Calculated properties

Task: estimate the r²SCAN+rVV10 result for a shorted capacitor of polar (Pca21) ZrO2 (001) between Ti-ended TiN(111) electrodes (8 cation planes thick, rock-salt TiN strained to fit the film, abrupt single-domain model, polarization counted from cubic fluorite, with 1/2 O removed for each outermost cation at its top interface, polarized away from the top interface) (remark: not checked against measurements).
Answer: electric field in the film perpendicular to the interfaces (positive in the polarisation direction) -1.3 MV/cm